Computed values

We ran r2SCAN on the (10-1) surface of Sr2Pd9Sb3 (C2/c) and found that its work function is 3.5 eV.
We ran optB86b-vdW on germanium disulfide (GeS2) (P4_2/nmc) and found that its net moment is 0.0 μB per atom.